* ScAl2N3 [P63mc, #186], neutral Sc self-interstitial (Sc_{i}), calculated in a cell of 48 atoms: r²SCAN (remark: doubtful) largest on-site spin moment 0.336 Bohr magnetons
* MnFeTa2O8 [Cm, #8]: PBE largest on-site spin moment 3.845 Bohr magnetons, mixing energy relative to FeTaO4 and MnTaO4 in the C2/m structure -4.176 meV per atom
* NiGa2S4 [P-3m1], sheet, 2 layers: r²SCAN (remark: not the ground state) largest on-site spin moment 1.385 Bohr magnetons
* MgFeF4 [Cmmm]: PBEsol largest on-site spin moment 3.418 Bohr magnetons